Simulation summary

Ca4SeTe3 (P-4m2) by MACE-MPA-0 (machine-learned potential) => V/N 37.7 Å3/atom
TiSi4C5 (R3m, no. 160), +2% (0001) biaxial strain by PBEsol => V/N 11.2 Å3/atom
Pd5PbSn (R3m, no. 160) by PET-MAD-S 1.6 (machine-learned potential) => V/N 18.0 Å3/atom
TbAg2Ga (Fm-3m) by PET-OMat-S (machine-learned potential) => Hill shear modulus 12.42 GPa, E_VRH 35.31 GPa, C11 81.02 GPa, C12 72.30 GPa, C44 24.18 GPa, Poisson's ratio (Hill) 0.422
Mo3InS3 (P63/m) by HSE03 => calculated E_gap 0.00 eV
PtSi (Fm-3m, no. 225) by MACE-MPA-0 (machine-learned potential) => bulk modulus K 132 GPa
Na2TaNbO6 (P4/mmm, no. 123) by PBE (remark: doubtful) => effective mass of electrons 0.41 m₀
VMnAl2B2 (Amm2, no. 38), +2% (001) biaxial strain by LDA => electronic DOS in a window of about ±0.2 eV centered on the Fermi energy 0.378 states/eV per atom, degree of spin polarisation around E_F 11.25 %, maximum spin magnetic moment on a single atom 1.337 Bohr magnetons